First-principles data

PBEsol+D3(BJ) predicts that rock-salt NaF (-0.8% (001) biaxial strain) has a calculated minimum direct band gap of 6.485 eV. Experimentally, unstrained NaF (Fm-3m) has a band gap of 11.5 eV.